First-principles data

Formula & System & Theory & Remark & Result \\
\hline
Mo(110), with half a layer of O in threefold hollows (2×1) & recoil ejection of Mo from the surface, kick along the outward normal to the Mo atom, which has 10 Mo-Mo and 1 Mo-O bonds to the surface and lies 1.20 Å below the highest atom, 1.12 nm² cell at 0 K & r²SCAN & this method missed its lab check on differences between elements' cohesive energies & unrelaxed removal energy of neutral Mo (all atoms fixed) 7.70 eV \\
bare Au(111) & recoil ejection of Au from the surface, kick along the outward normal to the Au atom, which has 9 Au-Au bonds to the surface and is outermost, 0.87 nm² cell at 0 K & r²SCAN & this method missed its lab check on differences between elements' cohesive energies & unrelaxed removal energy of neutral Au (all atoms fixed) 4.15 eV \\
Si0.5Ge0.5(100)-(2×1), with one H on each dimer atom & recoil ejection of GeH from the surface, kick 25° from the outward normal at a random open azimuth to the group GeH as a whole, which has 2 Ge-Ge and 1 Ge-Si bonds to the surface and whose Ge lies 1.45 Å below the highest atom, 1.22 nm² cell at 0 K & PBEsol on r2SCAN geometries & not checked against measurements & frozen-fragment dissociation energy for loss of neutral GeH 6.09 eV \\
slab of Si(100)-(2×1) with each dimer atom capped by one H and HCl subsequently added at an areal density of 0.8 nm⁻² & recoil ejection of Cl from the surface, PKA: outermost Cl with 1 Cl–Si bond to the surface, direction: outward normal, cell: 1.18 nm², temperature: 0 K & PBEsol on r2SCAN geometries & the same calculation in r2SCAN missed its lab check on differences between elements' cohesive energies & unrelaxed removal energy of neutral Cl (all atoms fixed) 4.41 eV \\